Computed values

Q: What does r²SCAN ΔSCF on HSE06 geometries give for an Al atom (bonded to 5 O at 1.74 to 2.06 Å; 3.5 Å from the defect's centre; 2.1 Å into the amorphous Al2O3 from the interface) at an O vacancy with added S (charge +4; 1.3 Å into the amorphous In3GaZn2O8 from the interface) in a stack of a-Al2O3/a-In3GaZn2O8 stack (remark: atoms' shifts narrowly missed their lab check; one small model of the interface; includes a wider rearrangement of the stack; atoms move off their sites; the passivant doesn't stay bonded at the defect; the frozen core made Al's shifts 12% off in test molecules)?
A: The defect-induced shift in the Al 2p binding energy of the same atom is 1.25 eV.

Q: What does HSE06 ΔSCF give for an Al atom (bonded to 4 O at 1.75 to 1.78 Å; 2.2 Å from the defect's centre; 4.4 Å into the amorphous Al2O3 from the interface at the Ga face (0001) of Al0.25Ga0.75N) at interstitial H (charge +1; 4.9 Å into the amorphous Al2O3 from the interface at the N face (000-1) of Al0.25Ga0.75N) in a stack of (0001) Al0.25Ga0.75N capped with Al2O3 (remark: atoms' shifts narrowly missed their lab check; one small model of the interface; the glass has partly ordered; the frozen core made Al's shifts 12% off in test molecules)?
A: The defect-induced shift in the Al 2p binding energy of the same atom is 1.22 eV.

Q: What does HSE06 ΔSCF on r²SCAN geometries give for a Co(Al) center in rhombohedral lanthanum aluminate (charge 0, atom: Al with 6 O at 1.89 to 1.91 Å, 3.8 Å from the defect) (remark: such values missed their lab check, which had only other elements)?
A: The Al 2p BE shift vs. pristine crystal is 0.03 eV.

Task: estimate the r²SCAN ΔSCF result for Mg on Al's site next to S on N's site in wurtzite AlN [P63mc] (charge 0, atom: Al with 3 N at 1.85 to 1.87 Å and 1 S at 2.19 Å, 2.2 Å from the defect) (remark: such values missed their lab check, which had only other elements).
Answer: Al 2p BE shift vs. pristine crystal 0.20 eV, initial-state contribution to the Al 2p core-level shift relative to the perfect crystal 0.29 eV and final-state term of the Al 2p CLS (referenced to the defect-free bulk) -0.09 eV

Task: estimate the r²SCAN ΔSCF on HSE06 geometries result for an Al atom (bonded to 5 O at 1.78 to 1.98 Å; 6.4 Å from the defect's centre; 2.1 Å into the amorphous Al2O3 from the interface) at interstitial H (charge -1; 2.3 Å into the amorphous HfO2 from the interface) in a stack of amorphous HfO2 on amorphous Al2O3 (remark: atoms' shifts narrowly missed their lab check; one small model of the interface; the frozen core made Al's shifts 12% off in test molecules).
Answer: defect-induced shift in the Al 2p binding energy of the same atom -0.12 eV

Q: What does PBEsol ΔSCF on r²SCAN geometries give for Hf(La)–Al(La) in hexagonal lanthanum oxide (charge +1, atom: Al with 4 O at 1.77 to 1.81 Å, part of the defect) (remark: such values missed their lab check, which had only other elements)?
A: The Al 2p XPS chemical shift vs. Al on the La site (q = 0) is 0.02 eV.

Q: What does r²SCAN ΔSCF give for P(Si)–Al(Si) in sinoite (disilicon dinitride oxide) (charge 0, atom: Al with 1 O at 1.77 Å and 3 N at 1.81 to 1.82 Å, part of the defect) (remark: such values missed their lab check, which had only other elements)?
A: The Al 2p XPS chemical shift vs. Al on the Si site (q = -1) is 1.01 eV, the initial-state term of ΔEB(Al 2p) (reference: Al on the Si site, defect charge -1) is 1.02 eV and the final-state component of the Al 2p CLS (vs. Al_Si with q = -1) is -0.01 eV.

Task: estimate the LAK ΔSCF on r²SCAN geometries result for an Al atom (bonded to 8 Ti at 2.63 to 2.84 Å and 1 Nb at 2.65 Å; bonded to the added Nb; 0.3 Å into the electrode from the electrode's outer plane) at Nb on Hf's site (2.2 Å into the monoclinic HfO2(001) from the electrode's outer plane) in a stack of m-HfO2(001) between two Ti3AlC(001) contacts (remark: atoms' shifts narrowly missed their lab check; one small model of the interface; the stack's own moments are left out; the frozen core made Al's shifts 12% off in test molecules).
Answer: defect-induced shift in the Al 2p binding energy of the same atom -0.26 eV

Task: estimate the PBEsol ΔSCF on r²SCAN geometries result for Al on In's site next to Hf on In's site in bixbyite In2O3 [Ia-3] (charge +1, on the In site with 6 O at 2.18 Å and the In site with 6 O at 2.13 to 2.23 Å, atom: Al with 6 O at 1.97 to 2.05 Å, part of the defect) (remark: such values missed their lab check, which had only other elements).
Answer: Al 2p XPS chemical shift vs. Al on the In site (q = 0) 0.34 eV

Task: estimate the PBEsol ΔSCF on HSE06 geometries result for an Al atom (bonded to 1 H at 1.69 Å and 3 O at 1.77 to 1.78 Å; bonded to the added H; 0.5 Å into the amorphous Al2O3 from the interface) at an O vacancy with added 2 H (charge +2; 0.6 Å into the amorphous Al2O3 from the interface) in a stack of β-phase Ga2O3(-201) with an amorphous Al2O3 overlayer (remark: atoms' shifts narrowly missed their lab check; one small model of the interface; the glass has partly ordered; atoms move off their sites; the frozen core made Al's shifts 12% off in test molecules).
Answer: Al 2p core-electron binding energy shift (ΔCEBE), zeroed at the interior average of the amorphous Al2O3 film without the defect 0.67 eV, Al 2p initial-state shift with respect to the average binding energy in the interior of the amorphous Al2O3 without the defect 0.99 eV and core-hole screening part of the aluminum 2p XPS peak shift from the mean position inside the defect-free amorphous Al2O3 layer -0.32 eV

Task: estimate the r²SCAN ΔSCF result for S(Ge)–Al(Ge) in Ge (germanium) (at the measured lattice, charge +1, atom: Al with 1 S at 2.44 Å and 3 Ge at 2.45 to 2.46 Å, part of the defect) (remark: such values missed their lab check, which had only other elements; one k-point can split like atoms by about 0.3 eV).
Answer: Al 2p XPS chemical shift vs. Al on the Ge site (q = -1) 1.27 eV, initial-state term of ΔEB(Al 2p) (reference: Al on the Ge site, defect charge -1) 1.19 eV and final-state component of the Al 2p CLS (vs. Al_Ge with q = -1) 0.08 eV

Q: What does HSE06 ΔSCF on r²SCAN geometries give for O(i)–Al(Y) in C-type yttrium oxide (charge -2, on the Y site with 6 O at 2.25 to 2.33 Å, atom: Al with 4 O at 1.75 to 1.83 Å, part of the defect) (remark: such values missed their lab check, which had only other elements)?
A: The Al 2p XPS chemical shift vs. Al on the Y site (q = 0) is -0.90 eV.

Q: What does r²SCAN ΔSCF on HSE06 geometries give for an Al atom (bonded to 4 O at 1.74 to 1.81 Å; 2.2 Å from the defect's centre; 0.2 Å into the amorphous InGa3Zn2O8 from the interface) at an O vacancy (charge +2; 0.2 Å into the amorphous InGa3Zn2O8 from the interface) in a stack of amorphous Al2O3 on amorphous InGa3Zn2O8 (remark: atoms' shifts narrowly missed their lab check; one small model of the interface; includes a wider rearrangement of the stack; the frozen core made Al's shifts 12% off in test molecules)?
A: The defect-induced shift in the Al 2p binding energy of the same atom is 0.26 eV.

Task: estimate the r²SCAN ΔSCF result for La(Zr)–Al(Zr) in baddeleyite (zirconia) (charge -2, atom: Al with 6 O at 1.84 to 2.11 Å, part of the defect) (remark: such values missed their lab check, which had only other elements).
Answer: Al 2p XPS chemical shift vs. Al on the Zr site (q = -1) -0.41 eV, initial-state term of ΔEB(Al 2p) (reference: Al on the Zr site, defect charge -1) -0.42 eV and final-state component of the Al 2p CLS (vs. Al_Zr with q = -1) 0.01 eV

Q: What does r²SCAN ΔSCF on HSE06 geometries give for an Al atom (bonded to 4 N at 1.84 to 2.21 Å; 2.7 Å from the defect's centre; 0.8 Å into the Al0.25Ga0.75N from the interface at the Ga face (0001) of GaN) at an N vacancy (charge +3; 3.5 Å into the Al0.25Ga0.75N from the interface at the Ga face (0001) of GaN) in a stack of pseudomorphic Al0.25Ga0.75N layer on a GaN(0001) substrate (remark: atoms' shifts narrowly missed their lab check; one small model of the interface; the alloy is an ordered stand-in; the frozen core made Al's shifts 12% off in test molecules)?
A: The shift in the aluminum 2p core-electron binding energy from its mean inside the pristine Al0.25Ga0.75N is 1.54 eV.

Q: What does r²SCAN ΔSCF on HSE06 geometries give for an Al atom (bonded to 4 O at 1.79 to 1.89 Å and 1 F at 1.83 Å; bonded to the added F; 1.4 Å into the amorphous Al2O3 from the interface) at a Ga dangling bond (backed by three As) with added F (charge 0; 0.6 Å into the In0.5Ga0.5As from the interface) in a stack of (110) In0.5Ga0.5As capped with Al2O3 (remark: atoms' shifts narrowly missed their lab check; one small model of the interface; the alloy is an ordered stand-in; the frozen core made Al's shifts 12% off in test molecules)?
A: The Al 2p core-electron binding energy shift (ΔCEBE), zeroed at the interior average of the amorphous Al2O3 film without the defect is -0.23 eV.

Task: estimate the PBEsol ΔSCF on HSE06 geometries result for an Al atom (bonded to 4 O at 1.71 to 1.83 Å; 3.0 Å from the defect's centre; 5.4 Å into the amorphous Al2O3 from the interface) at an O vacancy (charge 0; 5.2 Å into the amorphous Al2O3 from the interface) in a stack of a-Al2O3/a-SiO2 stack (remark: atoms' shifts narrowly missed their lab check; one small model of the interface; the frozen core made Al's shifts 12% off in test molecules).
Answer: Al 2p core-electron binding energy shift (ΔCEBE), zeroed at the interior average of the amorphous Al2O3 film without the defect 0.29 eV, Al 2p initial-state shift with respect to the average binding energy in the interior of the amorphous Al2O3 without the defect 0.40 eV and core-hole screening part of the aluminum 2p XPS peak shift from the mean position inside the defect-free amorphous Al2O3 layer -0.11 eV

Q: What does HSE06 ΔSCF give for an Al atom (bonded to 5 O at 1.79 to 1.98 Å; 3.4 Å from the defect's centre; 2.9 Å into the amorphous Al2O3 from the interface) at a Ge dangling bond (backed by three Ge) (charge +1; 0.3 Å into the Ge from the interface) in a stack of Al2O3 on Ge(001) (remark: atoms' shifts narrowly missed their lab check; one small model of the interface; includes a wider rearrangement of the stack; the frozen core made Al's shifts 12% off in test molecules)?
A: The Al 2p core-electron binding energy shift (ΔCEBE), zeroed at the interior average of the amorphous Al2O3 film without the defect is 0.57 eV.

Task: estimate the PBEsol ΔSCF on r²SCAN geometries result for Zr(Al)–C(O) in sapphire (alumina) (charge -1, atom: Al with 1 C at 1.86 Å and 5 O at 1.88 to 2.06 Å, 1.9 Å from the defect) (remark: such values missed their lab check, which had only other elements).
Answer: Al 2p BE shift vs. pristine crystal -1.52 eV

Q: What does PBEsol ΔSCF on HSE06 geometries give for an Al atom (bonded to 3 O at 1.70 to 1.78 Å and 1 F at 1.76 Å; bonded to the added F; 2.0 Å into the amorphous Al2O3 from the interface) at an O vacancy with added H and F (charge +2; 0.1 Å into the amorphous Al2O3 from the interface) in a stack of a-Al2O3/a-InGaZnO4 stack (remark: atoms' shifts narrowly missed their lab check; one small model of the interface; includes a wider rearrangement of the stack; the frozen core made Al's shifts 12% off in test molecules)?
A: The defect-induced shift in the Al 2p binding energy of the same atom is 0.72 eV, the initial-state contribution to the Al 2p core-level shift relative to the same atom without the defect is 0.62 eV and the final-state (screening) contribution to the Al 2p binding energy shift relative to the same atom in the defect-free structure is 0.10 eV.

Q: What does r²SCAN ΔSCF give for H(i)–O(As) in AlAs (aluminum arsenide) (charge 0, atom: Al with 1 H at 1.87 Å, 1 O at 1.96 Å and 3 As at 2.55 to 2.59 Å, 1.9 Å from the defect) (remark: such values missed their lab check, which had only other elements; one k-point can split like atoms by about 0.3 eV)?
A: The Al 2p BE shift vs. pristine crystal is 0.96 eV, the initial-state contribution to the Al 2p core-level shift relative to the perfect crystal is 0.84 eV and the final-state term of the Al 2p CLS (referenced to the defect-free bulk) is 0.12 eV.

Task: estimate the r²SCAN ΔSCF on HSE06 geometries result for an Al atom (bonded to 4 N at 1.80 to 1.91 Å; 1.8 Å from the defect's centre; 1.4 Å into the Al0.25Ga0.75N from the interface at the N face (000-1) of Al0.25Ga0.75N) at an N dangling bond (backed by two Al and one Ga) (charge -1; 1.1 Å into the Al0.25Ga0.75N from the interface at the N face (000-1) of Al0.25Ga0.75N) in a stack of SiO2 on polar Al0.25Ga0.75N surfaces (remark: atoms' shifts narrowly missed their lab check; one small model of the interface; the frozen core made Al's shifts 12% off in test molecules).
Answer: shift in the aluminum 2p core-electron binding energy from its mean inside the pristine Al0.25Ga0.75N -1.06 eV

Q: What does LAK ΔSCF on r²SCAN geometries give for an Al atom (bonded to 6 O at 1.85 to 2.18 Å; 3.8 Å into the amorphous Al2O3 from the electrode's outer plane) in a stack of metal-insulator-metal stack (amorphous Al2O3, TaN(001) electrodes) (remark: atoms' shifts narrowly missed their lab check; one small model of the interface; the stack has a lower, rebuilt form; the shift's zero is unsure by a few tenths of an eV; the frozen core made Al's shifts 12% off in test molecules)?
A: The Al 2p binding energy shift relative to the average in amorphous Al2O3 at 3 to 5.5 Å from the metal is -0.21 eV.